First-principles data

Crystal & Space group & System & Functional & d_min(Ga–As) at peak stress (neighbor pairs of the unstrained lattice) [Å] & Maximum Ga–As bond length at peak stress (bonds as defined in the unstrained crystal) [Å] \\
\hline
cubic GaAs (gallium arsenide) & #216 & sheared along [11-2] on (111), cell otherwise free to relax & DFT (r2SCAN) & 2.44 & 2.54 \\